adsorbed Si₂Cl₆ on the silicon-terminated (110) surface of Mo₃Si already bearing 3.0 CO per square nanometer (supercell area of 1.35 nm²) was studied in r²SCAN+rVV10//rev-vdW-DF2 (remark: the same calculation in rev-vdW-DF2 missed its lab check on clean surfaces), where its adsorption energy (negative if bound) equals -0.71 eV. Cd adatom on free-standing 1T-phase PtSe₂ monolayer with a single Pt monovacancy was studied in rev-vdW-DF2 on r²SCAN+rVV10 geometries (remark: not checked against measurements; may not be converged; a trap on the path costs more to leave; from below, a trap on the path costs more to leave; leaving the opening costs more), where its barrier to pass through the sheet from where it lands (from above) equals 0.23 eV and its barrier to pass through the sheet from where it lands (from below) equals 0.80 eV. Within r²SCAN with HSE06 band edges, Ta on Al's site in InAlP2 (P-4m2) (remark: a charge may not be stable) is found to have a lowest stable charge of -1 e. the intermediate in the aqueous oxidation of the Ge-Si bond of GeH₂(OH)-SiH₃ (a cluster model of SiGe) by H₂SO₅ (3 further explicit waters, etchant at 1 mol/L, its parts already together, multistep oxidation; at this point: with the bond whole) was studied in ωB97M-V/SMD//B3LYP-D4, where its Ge-Si Wiberg bond order (bond to the leaving group) equals 0.93, its intrinsic atomic orbital charge on the central Ge equals 0.57 e and its intrinsic atomic orbital charge on the leaving Si equals 0.57 e. Within PBEsol ΔSCF on HSE06 geometries, an O atom (bonded to 1 H at 0.98 Å and 2 Al at 1.84 to 1.90 Å; bonded to the added H; 1.7 Å into the amorphous Al2O3 from the interface) at W on In's site with added H (charge +3; spin moment 1 μB; at the interface) in a stack of amorphous Al2O3 on bixbyite In2O3(001) (remark: atoms' shifts narrowly missed their lab check; one small model of the interface; the mean of any spin-split line; includes a wider rearrangement of the stack) is found to have a core-level O 1s binding-energy shift (relative to the same atom without the defect) of 2.73 eV. Within r²SCAN molecular dynamics, the Sb PKA in aluminum antimonide (F-43m, cubic) (144-atom simulation box at 0 K, one trajectory at recoil energy 14.3 eV, 4 bonded Al neighbours, knock-on along [0.17 -1 0.01] at 48° to the direction towards one of them, Al atom 4.8 Å forward along the recoil axis and 1.8 Å off it) is found to have a potential energy over the perfect crystal's (at 7.57 fs) of 0.56 eV, a potential energy over the perfect crystal's (at 9.98 fs) of 0.93 eV, a potential energy over the perfect crystal's (at 14.92 fs) of 1.79 eV, a potential energy over the perfect crystal's (at 22.73 fs) of 2.94 eV, a potential energy over the perfect crystal's (at 34.12 fs) of 4.10 eV and a potential energy over the perfect crystal's (at 53.52 fs) of 6.58 eV. Within HSE06 on r²SCAN geometries, a Zn atom (bonded to 4 O at 1.89 to 2.01 Å) in a-InGaZnO₄ (cooling rate 3 K/ps) (sample 6, generated by quenching, no defect introduced) (remark: such values missed their lab check; a learned potential made the glass; the sign means little, as η is near 1) is found to have a quadrupole coupling C_Q of ⁶⁷Zn of 17.2 MHz. Within r2SCAN meta-GGA, CdTe (F-43m) with Sb on 3.12% of the Te sites (4.5×10²⁰ cm⁻³) (periodic array of neutral dopants, at the undoped r2SCAN+rVV10 lattice) (remark: the same calculation in HSE06 missed its lab check) is found to have a change from spin-orbit coupling in the optical effective mass (undoped host with as many holes in rigid bands) of 8 %. An N atom (in C6H18N3Ti; bonded to 2 C and Ti) of the adsorbed product of the step Ti(NMe2)4 → Ti(NMe2)3* + NMe2* on adsorbate-free Pt (111) facet (0.94 nm⁻² coverage) was studied in r²SCAN on r²SCAN+rVV10 geometries (remark: the program warned about the relaxation's electronic state; the product may have lower forms), where its Bader charge of N (ground state) equals -1.25 e, its Bader charge of N (with the core hole, counting its charge) equals -1.18 e and its adsorbate's gain of Bader electrons with the core hole (which overstates the charge transfer) equals 0.73. Within PBEsol on HSE06 geometries, substitutional Rh on the Si site (RhSi) in zinc-blende silicon carbide (3C polytype, charge 0, spin 1/2, about C3v symmetry, nucleus: C with 3 Si at 1.87 to 1.89 Å and 1 Rh at 1.99 Å, 1.99 Å from the atom with the most spin, mean of 3 alike) is found to have an isotropic ¹³C hyperfine coupling a of -1.82 MHz, an axial ¹³C hyperfine coupling b (A∥ = a + 2b) of 1.98 MHz and a net spin on the atom (in its Voronoi cell) of 0.024 electrons. F on O's site next to interstitial H in α-quartz SiO2 (P3221) (net spin 1 μB at charge -1 and 0 μB at charge -2) was studied in DD-r²SCAN (remark: it has rearranged away from the named sites; one charge is never the lowest (negative U); the pair isn't bound at some charges), where its transition level above valence band (-1/-2) equals 8.20 eV and its transition level below conduction band (-1/-2) equals 2.38 eV. Within r²SCAN with half a core hole, an O atom (neighbours Ga at 1.88 Å (which has 5 O), Zn at 1.98 Å (4 O), In at 2.12 Å (6 O), Ga at 2.22 Å (5 O)) in amorphous In-Ga-Zn-O (In:Ga:Zn = 3:2:1) (non-defective cell, melt-quench realization 4, spectrum broadened by 1 eV, photon energies calibrated using the experimental ZnO peak) (remark: not checked against measurements; a learned potential made the glass) is found to have a peak cross-section of the O K-edge absorption (1st of 3 peaks) of 1.18 Mb, a peak cross-section of the O K-edge absorption (2nd of 3 peaks) of 1.00 Mb and a peak cross-section of the O K-edge absorption (3rd of 3 peaks) of 0.65 Mb. Si on Al's site next to a vacancy of O in rhombohedral LaAlO3 (R-3c) (charge +1, atom: Si with 5 O at 1.81 to 1.83 Å, part of the defect) was studied in r2SCAN meta-GGA, where its Bader charge of Si (ground state) equals 2.25 e. Within r2SCAN meta-GGA, a defect pair of substitutional Hf on the Al site and substitutional Mg on the Al site (HfAl–MgAl) in wurtzite aluminum nitride (charge 0, atom: Mg with 4 N at 1.99 to 2.07 Å, part of the defect) is found to have a Bader charge of Mg (ground state) of 1.61 e. An O atom (bonded to 2 Ga and 2 Zn; 3.09 Å from the defect) at interstitial H (charge -1; as H on metal; nearest metals Zn at 1.7 Å, Ga at 1.7 Å, Zn at 2.5 Å, Zn at 2.9 Å and Zn at 3.1 Å) in amorphous In-Ga-Zn-O (In:Ga:Zn = 1:3:6) was studied in HSE06 on r²SCAN geometries (remark: such values missed their lab check; a learned potential made the glass; usually not the lowest form at this charge), where its quadrupole coupling C_Q of ¹⁷O equals -3.50 MHz. the neutral complex [ReO₃(H₂PO₄)(H₂O)₂] in water (distorted octahedral, singlet, ligand bound by 1 phosphoryl O, protonated at phosphoryl O ×2; ligand, in any protonation state: phosphate) was studied in ωB97M-V/SMD//B3LYP-D4 with no outer waters, where its intrinsic atomic orbital charge on Re equals 2.19 e, its intrinsic atomic orbital charge on the H2PO4 ligand equals -0.54 e, its mean intrinsic atomic orbital charge per oxo ligand equals -0.63 e, its mean intrinsic atomic orbital charge per water ligand equals 0.12 e and its intrinsic atomic orbital charge on the most positive H equals 0.448 e.